## OH-terminated α-cristobalite SiO₂(101) with 4.9 single Si-OH groups per nm², band of the Si-O stretch of OH bonded to Si (mixed with the motion of the slab's own bonds; the highest in wavenumber of 3 such; one mode per cell) at the reacting site after the step O-H* + SiPh(OMe)3 → O-SiPh(OMe)2* + MeOH, 1.6 nm² supercell
rev-vdW-DF2 results
remark: such values missed their lab check in r2SCAN+rVV10; the product may have lower forms
harmonic wavenumber: 984 cm-1

## clean Ru(0001), band of the rock of CH2 bonded to N and Ru (mixed with the twist of CH2 bonded to N and Ru; one mode per cell) at the reacting site after the step NMe2* → MeN=CH2* + H* (earlier: NMe2 is adsorbed alone), 1.0 nm² supercell
DFT (PBEsol) results
remark: such values missed their lab check in r2SCAN+rVV10; the product may have lower forms
harmonic wavenumber: 591 cm-1

## (0001) surface of β-Si₃N₄ bearing 6.0 OH and 6.0 NH per square nanometer, band of the antisymmetric C-H stretch of CH3 bonded to N (the higher in wavenumber of 2 such; 3 modes per cell) at the reacting site after the step O-H* + Hf(NMe2)4 → O-Hf(NMe2)3* + HNMe2, 1.5 nm² supercell
rev-vdW-DF2 results
remark: such values missed their lab check in r2SCAN+rVV10; the product may have lower forms
harmonic wavenumber (intensity-weighted mean): 3010 cm-1

## hydroxyl-covered (0001) face of alpha-Al₂O₃ with 15.3 bridged OH groups/nm², band of the bend of OH bonded to two Al and Ru (mixed with the bend of OH bonded to two Al; the 3rd highest in wavenumber of 3 such; 2 modes per cell) at the reacting site after the step O-H* + RuCp2 → O-Ru(C5H5)* + CpH, 1.4 nm² supercell
r2SCAN+rVV10 results
remark: such values missed their lab check in r2SCAN+rVV10; the product may have lower forms
harmonic wavenumber (intensity-weighted mean): 885 cm-1

## clean Mo(110), band of the antisymmetric C-H stretch of CH2 bonded to C and three Mo (one mode per cell) at the reacting site after the step ZnEt2 → ZnEt* + Et*, 1.1 nm² supercell
rev-vdW-DF2 results
remark: such values missed their lab check in r2SCAN+rVV10; the product may have lower forms
harmonic wavenumber: 2596 cm-1

## zinc-blende cadmium(II) telluride (space group No. 216), pair made of phosphorus at the tellurium position and phosphorus at the tellurium position, charge +2, C1 symmetry, local vibrational mode: the 7th highest of 7 found about its light atoms
r2SCAN meta-GGA results
remark: may lie within the host's longitudinal optical band
harmonic wavenumber: 164 cm-1

## OH-terminated amorphous InGaZnO₄ (6.9 OH nm⁻²), band of the O-H stretch of hydrogen-bonded OH bonded to two Zn (one mode per cell) at the reacting site after the step O-H* + O-ZnEt* → (O)2Zn* + C2H6 (earlier: ZnEt2 binds at O-H and loses Et as C2H6), 1.2 nm² supercell
rev-vdW-DF2 results
remark: such values missed their lab check in r2SCAN+rVV10; one small patch, and a learned potential made the glass; the product may have lower forms
harmonic wavenumber: 3475 cm-1

## alpha-quartz germanium(IV) oxide, pair made of silicon at the germanium position and silicon at the germanium position, charge 0, C1 symmetry, local vibrational mode: the 15th highest of 16, in a phonon gap
r2SCAN meta-GGA results
remark: its lab check passed, but had no case like this
harmonic wavenumber: 375 cm-1
harmonic wavenumber (³⁰Si in place of ²⁸Si at both of the defect's Si): 373 cm-1

## HfO2 (space group Pca21), C on O's site next to Si on Hf's site, charge -2, at a 4-fold site of O, C1 symmetry, local vibrational mode: the 2nd highest of 2
r2SCAN meta-GGA results
remark: its lab check passed, but had no case like this; may lie within the host's longitudinal optical band
harmonic wavenumber: 810 cm-1
harmonic wavenumber (³⁰Si in place of ²⁸Si at the defect's Si): 806 cm-1
harmonic wavenumber (¹³C in place of ¹²C at the defect's C): 807 cm-1

## otherwise H-terminated Si(110), band of the Ge-Cl stretch of Cl bonded to Ge (one mode per cell) at the reacting site after the step SiHCl3(g) → SiHCl2* + Cl* (at two bonded surface atoms (bare Ge and bare Ge)), 1.3 nm² supercell
r2SCAN+rVV10 results
remark: the product may have lower forms
harmonic wavenumber: 366 cm-1
harmonic wavenumber with D in place of H: 363 cm-1

## clean Ir(111), band of the C-C stretch of CH3 bonded to C (2 modes per cell) at the reacting site before the step ZnEt* → Zn* + Et* (earlier: ZnEt2 dissociates at its bond to Et), 1.0 nm² supercell
rev-vdW-DF2 results
remark: such values missed their lab check in r2SCAN+rVV10
harmonic wavenumber (intensity-weighted mean): 987 cm-1

## clean W(110), band of the C-H stretch of CH bonded to two C and W (mixed with the C-H stretch of CH bonded to two C and two W; the 3rd highest in wavenumber of 3 such; one mode per cell) at the reacting site after the step aniline → NHPh* + H* (aniline dissociates at a bond to H), 1.1 nm² supercell
r2SCAN+rVV10 results
remark: such values missed their lab check in r2SCAN+rVV10; the product may have lower forms
harmonic wavenumber: 3042 cm-1
anharmonic wavenumber (Morse estimate): 2908 cm-1
harmonic wavenumber with D in place of H: 2242 cm-1